{"compound": "ordered Cd₀.₂₅Hg₀.₇₅S", "space_group": "#38", "method": "DFT (r2SCAN)", "enthalpy of mixing ΔH_mix from the P42/mnm end members HgS and CdS [meV/atom]": 3.161}
{"compound": "CdHgS2", "space_group": "Cmmm", "method": "CAM-B3LYP", "remark": "doubtful: it includes the strain energy of another functional's geometry", "enthalpy of mixing ΔH_mix from the P42/mnm end members HgS and CdS [meV/atom]": 3.126}